{"formula": "ordered CaAg2Sn0.5Ge1.5", "sg": "Amm2, no. 38", "xc": "MS-PBEl", "remark": "doubtful: it includes the strain energy of another functional's geometry", "E_form [eV atom⁻¹]": -0.35}
{"formula": "YLuSb2O8", "sg": "C2", "xc": "hybrid DFT (HSE06)", "E_form [eV atom⁻¹]": -2.41}